DFT results

wide sample 1 of an amorphous Ti$_{0.50}$(Si,Ge)0.50 contact to Si$_{0.5}$Ge$_{0.5}$ with S-for-Si substitution at film site 1 (coordination: 3 Ge, 1 Si) was studied in HSE06 + spin-orbit coupling, where its energy of segregation from the bulk equals -2.49 eV and its ΔΦ$_{Bn}$ equals -0.203 eV.

B-doped a-Ti$_{0.50}$Si$_{0.50}$/Si contact sample 26 (dopant on Si site 2, layer 2, coordination: 1 Ti + 4 Si) was studied in HSE06 + spin-orbit coupling, where its energy of segregation from the bulk equals -1.09 eV and its ΔΦ$_{Bn}$ equals 0.150 eV.

Within HSE06 + spin-orbit coupling, sample 13 of the Si$_{0.5}$Ge$_{0.5}$/amorphous Ti$_{0.50}$(Si,Ge)0.50 junction with Si replaced by C at site 2 of plane 1 (neighbour shell of 2 Ti, 2 Ge and 1 Si) is found to have an energy of segregation from the bulk of -1.03 eV and a ΔΦ$_{Bn}$ of 0.158 eV.

Within r2SCAN (our DFT code, on VASP's structure), the As-on-Si defect in atomic layer 5 (site 8, next to 4 Si atoms) of the Si/amorphous Ti$_{0.50}$Si$_{0.50}$ junction, wide sample 1 is found to have an energy of segregation from the bulk of -0.24 eV and a ΔΦ$_{Bn}$ of -0.337 eV.

Within r2SCAN (our DFT code, on VASP's structure, cells: 4, spin orbit: False), Sn substituting for Si in plane 4 (site 1, 4 Si neighbors) at the a-Zr$_{0.50}$Si$_{0.50}$/Si interface, sample 2 is found to have an energy of segregation from the bulk of -2.56 eV and a ΔΦ$_{Bn}$ of 0.387 eV.

Within HSE06 + spin-orbit coupling, P for Ge in the film (site 11, with 6 Ti and 2 Si as neighbours) at a contact of amorphous Ti0.50(Si,Ge)0.50 on Si0.5Ge0.5, sample 10 is found to have an energy of segregation from the bulk of -1.59 eV and a ΔΦ$_{Bn}$ of -0.01 eV.

Within r2SCAN (VASP, relaxed), a-Ti$_{0.50}$(Si,Ge)0.50/Si$_{0.5}$Ge$_{0.5}$ (contact sample 4, dopant: Ga on Ge, plane 5, site 3, NN: 1 Ge, 3 Si) is found to have an energy of segregation from the bulk of -0.26 eV, a ΔΦ$_{Bn}$ of 0.757 eV and a volume expansion caused by the dopant of -1.98 Å3.

Within r2SCAN (VASP, relaxed, k points: 4), P-doped a-Ti$_{0.50}$Si$_{0.50}$/Si contact sample 11 (dopant on Si site 3, layer 1, coordination: 6 Ti + 2 Si) is found to have an energy of segregation from the bulk of -0.96 eV, a ΔΦ$_{Bn}$ of -0.029 eV and a volume expansion caused by the dopant of 1.04 Å3.